Computed values

R-3m Ba3V2O8(01-12) on Fm-3m LaN(100) was studied in r2SCAN+rVV10, where its work of separation equals 0.597 J/m², its shortest distance across equals 2.56 Å and its interface dipole equals -0.833 eV.
Within r2SCAN+rVV10, the TaN-terminated Ta₂N(10−11) (ε-Fe2N structure)–TiN(001) interface is found to have a work of separation of 1.79 J/m², a work of adhesion (at most twice the metal's surface energy) of 1.79 J/m², a contact angle of 89.8 degrees and a spacing of 2.10 Å.
Within r2SCAN+rVV10 with HSE06 band edges, trigonal TiSe₂(0001)/cubic AgCl(110), lattice match 2 (remark: this method failed a lab check: a barrier's change between two metals on one substrate) is found to have an electron barrier of 1.59 eV and a hole barrier of 0.773 eV.
Within r2SCAN+rVV10, monoclinic ScAl₃N₄(010) [wurtzite (11-20)] on top of orthorhombic SnWO₄(010) is found to have a work of separation of 0.998 J/m², a shortest distance across of 1.98 Å and an interface dipole of 0.493 eV.